Computed values

Q: What does PBE give for SnPt2S6 in P-3m1 (remark: doubtful: it includes the strain energy of another functional's geometry)?
A: The enthalpy of formation is -0.33 eV per atom.

Task: estimate the LDA result for trigonal Cr3NiBi4 in P-3m1, trigonal (remark: doubtful: it includes the strain energy of another functional's geometry).
Answer: enthalpy of formation 0.47 eV per atom

Q: What does SCAN give for monoclinic Hf2WTiO8 in C2/m, monoclinic (remark: doubtful: it includes the strain energy of another functional's geometry)?
A: The enthalpy of formation is -3.16 eV per atom.

Task: estimate the PBEsol result for NiCu4 in R-3m.
Answer: enthalpy of formation 0.00 eV per atom

Q: What does SevenNet-l3i5 (machine-learned potential) give for trigonal Mg6S5Te in P3m1, trigonal?
A: The enthalpy of formation is -1.30 eV per atom.

Task: estimate the PBEsol result for La2CoO4 in Cmmm (remark: not the ground state).
Answer: enthalpy of formation -2.72 eV per atom

Task: estimate the LDA result for trigonal TiTaNb2N4 in P3m1, trigonal (remark: doubtful: it includes the strain energy of another functional's geometry).
Answer: enthalpy of formation -1.91 eV per atom

Task: estimate the LDA result for monoclinic sodium indium tungstate (NaInW2O8) in P2/c, monoclinic (P2/c order with 100% unlike pairs).
Answer: enthalpy of formation -2.39 eV per atom

Task: estimate the PBE+D3(BJ) result for trigonal In3GaSe3S in P3m1, trigonal.
Answer: enthalpy of formation -0.51 eV per atom

Task: estimate the r²SCAN result for cubic Li2AgCd in F-43m, cubic.
Answer: enthalpy of formation -0.22 eV per atom

Q: What does SevenNet-0 (machine-learned potential) give for BaSrRu2O6 in P4/mmm?
A: The enthalpy of formation is -1.76 eV per atom.

Q: What does revTPSS give for trigonal VMoN2 in P-3m1, trigonal?
A: The enthalpy of formation is -0.80 eV per atom.